First-principles data

Crystal & Space group & System & Functional & Electron work function [eV] \\
\hline
La$_2$GeS & R$\bar{3}$m & (10$\bar{1}$7) facet & r2SCAN+rVV10 & 3.46 \\
Ca$_4$Mg$_3$ & R$\bar{3}$ & (02$\bar{2}$1) facet & r²SCAN & 2.87 \\
La$_2$MgPd$_2$ & P4/mbm & (301) facet & r²SCAN & 2.94 \\
YTi4N5 & Immm & (105) surface & r²SCAN & 2.13 \\
TiNb$_7$ & I4/mmm & (114) facet & PBEsol & 4.61 \\
Mg$_2$AgAl & Cmcm & (100) facet & r²SCAN & 3.13 \\
HfZr2C2 & C2/m & (010) surface & r²SCAN & 2.99 \\
TlCu$_3$Te$_3$ & R$\bar{3}$ & (0001) facet & r²SCAN & 3.73 \\
Ti$_5$VRh$_6$ & Immm & (001) facet & r²SCAN & 4.36 \\
Sc$_3$N$_2$ & C2/m & (11$\bar{2}$) facet & r²SCAN & 2.55 \\
MnCo$_{10}$B$_3$ & Fm$\bar{3}$m & (100) facet & r²SCAN & 4.36 \\
η-Hf3N2 & R-3m & (0001) surface & r²SCAN & 4.62 \\